How well do first-principles methods describe orthorhombic Zr2WO4(PO4)2?

Bulk modulus. Calculations give 67 GPa with r2SCAN meta-GGA. Experiment gives 61.3 GPa (298 K).

Young's modulus. Calculations give 93 GPa with r2SCAN meta-GGA. Experiment gives 74 GPa (ceramic, sintered with MgO additive, about 97% dense).

Poisson's ratio. Calculations give 0.27 with r2SCAN meta-GGA. In the lab it is 0.25 (ceramic, about 97% dense, sintered with MgO additive).